hexagonal W₄SiC₂P (No. 187) by DFT (PBEsol) => frequency of the lowest Γ-point optical mode (negative values denote imaginary frequencies) 56.37 cm-1
tetragonal NaP₃ (No. 140) by r²SCAN+D3(BJ)-ATM => frequency of the lowest Γ-point optical mode (negative values denote imaginary frequencies) 34.27 cm-1
Z phase (TaCrN) by HSE12s => frequency of the lowest Γ-point optical mode (negative values denote imaginary frequencies) 116.1 cm-1
NaICl2 (C2/c), -1% biaxial strain in the (001) plane by DFT (PBEsol) => frequency of the lowest Γ-point optical mode (negative values denote imaginary frequencies) 27.58 cm-1